DFT results

- underdense amorphous InGaZnO4 of density 4.75 g/cm³, Ga atom (neighbours O at 1.82, 1.83 and 1.85 Å; H at 1.62 Å; nearest metal Zn at 3.16 Å; 1.62 Å from the defect) at an O vacancy holding one H (charge -1; as H on metal; the missing O was bonded to 2 In and 1 Ga; nearest metals Ga at 1.7 Å, In at 1.9 Å, Ga at 3.3 Å, Zn at 3.6 Å and In at 3.7 Å): HSE06 ΔSCF on r2SCAN geometries (remark: not checked against measurements; a learned potential made the glass; it may ionize in a larger cell; metals trap two of the electrons, and in HSE06 such forms are almost never as stable as charge +1; without the cell's charged background, about 0.2 eV higher per unit of positive charge) core-level Ga 2p binding-energy shift (relative to its element's mean in the defect-free film) -0.34 eV
- N on O's site in amorphous Ga-Zn oxide (Ga:Zn = 1:5): HSE06 (relaxed in HSE06) (remark: a learned potential made the glass; not checked against measurements, and a related check on crystals missed) standard deviation over sites of the effective correlation energy U 0.52 eV